Compound; Symmetry; System; Method; Remark; E_form [eV]
HgZn3STe3; P3m1, no. 156; neutral mercury antisite on the zinc site (Hg_Zn) (next to 3 S and 1 Te), 32-atom cell, from the pure elements; PBEsol; -; 0.51
CaMgIn; I4/mmm, no. 139; neutral indium-site vacancy (V_In), 30-atom cell, from the pure elements; HSE06; doubtful: it includes the strain energy of another functional's geometry; 0.94
InGa3AsSb3; Pmm2, no. 25; neutral arsenic antisite on the antimony site (As_Sb) (site 3 of 3), 32-atom cell, from the pure elements; HSE06; doubtful: it includes the strain energy of another functional's geometry; -0.26
Si2GeSn; Imm2; neutral Ge vacancy, 32-atom cell, from the pure elements; LDA; doubtful: it includes the strain energy of another functional's geometry; 3.04